Computed values

| formula | system | functional | remark | IR intensity per cell with the field normal to the surface [km/mol] |
|---|---|---|---|---|
| α-cristobalite SiO2(101) with 4.9 single silanols per nm² | band of the Si-O stretch of O bonded to Hf and Si (mixed with the Hf-O stretch of O bonded to Hf and Si; one mode per cell) at the reacting site before the step O-HfI3* + H2O → O-HfI2(OH)* + HI (earlier: HfI4 binds at O-H and loses I as HI), 1.6 nm² cell | r²SCAN+rVV10 | not checked against measurements | 400 |